Crystal, Space group, measured, Theory, Result
SbB4Br4, "P4/nnc, No. 126", -, r2SCAN+rVV10, D_calc 3.85 g/cc; energy above the convex hull of competing phases 192 meV atom⁻¹; E_coh 3.93 eV/atom
In2Nb3Mo3O12, Pmm2, -, r²SCAN, D_calc 5.50 g/cc; energy above the convex hull of competing phases 99 meV atom⁻¹; E_coh 5.90 eV/atom; Fermi-level density of states 0.08 per eV per atom
Be27PoS26, "R3m, No. 160", -, r²SCAN, D_calc 2.66 g/cc; energy above the convex hull of competing phases 75 meV atom⁻¹; E_coh 4.46 eV/atom
Cd8Be3O11, Cc, -, r²SCAN, D_calc 6.48 g/cc; energy above the convex hull of competing phases 110 meV atom⁻¹; E_coh 3.94 eV/atom
Ta6In3C4, R-3m, -, r²SCAN, D_calc 12.34 g/cc; energy above the convex hull of competing phases 25 meV atom⁻¹; E_coh 7.09 eV/atom; Fermi-level density of states 0.19 per eV per atom
Tl6W2TeO18, P321, -, r2SCAN+rVV10, D_calc 9.38 g/cc; energy above the convex hull of competing phases 38 meV atom⁻¹; E_coh 4.46 eV/atom
Zr2TaSi2, P4/mbm, -, PBEsol, D_calc 8.09 g/cc; energy above the convex hull of competing phases -14 meV atom⁻¹; Fermi-level density of states 0.37 per eV per atom
Zr5CTe3, "Cmmm, No. 65", -, PBEsol, D_calc 6.67 g/cc; energy above the convex hull of competing phases 183 meV atom⁻¹; Fermi-level density of states 0.50 per eV per atom
TiTaVCo3Ge2Bi, "Cm, No. 8", -, r²SCAN, D_calc 9.60 g/cc; energy above the convex hull of competing phases 93 meV atom⁻¹; E_coh 4.92 eV/atom
Rb2Cu2TeS, "Pmmn, No. 59", -, r²SCAN, D_calc 3.68 g/cc; energy above the convex hull of competing phases 23 meV atom⁻¹; E_coh 3.18 eV/atom
Pr3Pt3Sb4, "I-43d, No. 220", -, r²SCAN, D_calc 9.95 g/cc; energy above the convex hull of competing phases 38 meV atom⁻¹; Fermi-level density of states 0.70 per eV per atom
Li2Mg12InGaS16, P4/mmm, -, r²SCAN, D_calc 2.95 g/cc; energy above the convex hull of competing phases 31 meV atom⁻¹; E_coh 3.90 eV/atom
CuPt-ordered Ga2SbAs, "R3m, No. 160", -, r²SCAN, D_calc 5.40 g/cc; energy above the convex hull of competing phases 40 meV atom⁻¹; E_coh 3.07 eV/atom; Fermi-level density of states 0.01 per eV per atom
Mg4TiMo3O12, "Cm, No. 8", -, r²SCAN, D_calc 4.76 g/cc; energy above the convex hull of competing phases 25 meV atom⁻¹; E_coh 5.79 eV/atom
CuTa16Mo7O48, "P1, No. 1", -, r2SCAN+U, D_calc 8.51 g/cc; energy above the convex hull of competing phases 136 meV atom⁻¹
Nd3InB24, Im-3m, -, r²SCAN, D_calc 4.67 g/cc; energy above the convex hull of competing phases 33 meV atom⁻¹; Fermi-level density of states 0.08 per eV per atom
dinickel boride, "Fddd, No. 70", "Ni2B (tetragonal, I4/mcm): density = 8.05 g/cm³ (theoretical density)", r²SCAN, D_calc 8.31 g/cc; energy above the convex hull of competing phases 24 meV atom⁻¹; E_coh 5.43 eV/atom; Fermi-level density of states 0.62 per eV per atom
CoPtN, P4/mmm, -, r²SCAN, D_calc 13.55 g/cc; energy above the convex hull of competing phases 420 meV atom⁻¹; E_coh 4.74 eV/atom; Fermi-level density of states 0.63 per eV per atom
Ba2C3, "C2/m, No. 12", -, r²SCAN, D_calc 4.39 g/cc; E_coh 5.52 eV/atom
tantalum carbosulfide, "P63mc, No. 186", -, r2SCAN+rVV10, D_calc 9.10 g/cc; energy above the convex hull of competing phases 14 meV atom⁻¹; E_coh 7.19 eV/atom; Fermi-level density of states 0.27 per eV per atom
La2WN3, "Immm, No. 71", -, r²SCAN, D_calc 8.71 g/cc; energy above the convex hull of competing phases 57 meV atom⁻¹; Fermi-level density of states 0.38 per eV per atom
antiperovskite La3SnN, -, -, r²SCAN, D_calc 6.84 g/cc
trinickel phosphide, "I4/m, No. 87", "Ni3P (Fe3P type, I-4): density = 7.7 g/cm³ (298 K)", r²SCAN, D_calc 7.90 g/cc; energy above the convex hull of competing phases 80 meV atom⁻¹; E_coh 4.69 eV/atom; Fermi-level density of states 0.59 per eV per atom
ZnFe2(SeO4)4, "P-1, No. 2", -, r2SCAN+U, D_calc 3.29 g/cc; energy above the convex hull of competing phases 32 meV atom⁻¹